| Compound | Space group | Case | Theory | Remark | Result |
|---|---|---|---|---|---|
| Ni₄Au₂Si₇ | C2/m | - | r2SCAN+rVV10 | - | calculated density 7.71 g cm⁻³; energy above the convex hull of competing phases -1 meV per atom; cohesive energy 5.03 eV per atom; density of states at the Fermi level 0.14 per eV per atom |
| Ca₁₆RuSi₇O₃₂ | P1 | - | r2SCAN | - | shear modulus G 52 GPa; modulus of elasticity 135 GPa |
| MoSI | F-43m | (3 1 1)-oriented surface | r2SCAN | may be polar | surface formation energy 0.4 J/m² |
| K₂CdO₂ | Pbcn | - | r2SCAN+rVV10 | - | calculated density 3.95 g cm⁻³; energy above the convex hull of competing phases -20 meV per atom; cohesive energy 3.11 eV per atom |
| Hf15SnO32 | P1 | - | r2SCAN | - | cell volume per atom 12 Å³ per atom |
| Ruddlesden-Popper Ba2ZrO4 | I4/mmm | (001) surface | the study of adsorption in HSE06+D4 (starting from r2SCAN's structures) | - | F adsorption energy (HSE06+D4) 0.742 eV |
| Ag₁₂HgS₆ | R-3 | - | HSE06 | - | calculated direct gap Eg^dir 1.59 eV |
| SrGaAlSe₄ | P4/nbm | - | r2SCAN+rVV10 | - | cell volume per atom 26 Å³ per atom |
| Fe₃Ni₁₂Ge | P4/mmm | (0 0 1)-oriented surface | r2SCAN | on the Ni side of (001), next to Ni | Ea(H₂O* dissociation, r2SCAN) 0.45 eV; adsorption energy ΔE_ads of H₂O dissociated into neighboring fragments, calculated with r2SCAN -1.01 eV; r2SCAN transition-state energy for H₂O dissociation -0.026 eV |
| Y3GaN2 | P63/mmc | (10-10) surface | r2SCAN+rVV10 | - | vacuum work function 2.7 eV |
| ZrMnIr | Cmcm | - | r2SCAN | - | net spin moment 0.0 Bohr magnetons per atom |
| Bi4V2O11 | P21/c | - | r2SCAN | - | net spin moment 0.0 Bohr magnetons per atom |
| YCd₃ | Cmcm | - | r2SCAN+rVV10 | - | particle elongation (Gibbs–Wulff construction) 1.04; flatness of the minimum-surface-energy crystal shape 1.05; fraction of the Wulff shape covered by the predominant {hkl} family 29 %; area-weighted mean surface energy from the Wulff construction 1.10 J/m²; formation energy of a 5-nanometer particle -0.136 eV per atom; ECS sphericity 0.95 |
| CaLa₂O₂ | I4/mmm | - | r2SCAN | - | cell volume per atom 30 Å³ per atom |
| MgZr₆N | P-1 | (1 2 -1)-oriented surface | r2SCAN | on (12−1), with the saddle 0.73 eV below the gas | Ea(H₂O(g) dissociative adsorption, r2SCAN) 0.00 eV |
| SrGaTaO5 | C2/c | - | r2SCAN | - | net spin moment 0.0 Bohr magnetons per atom |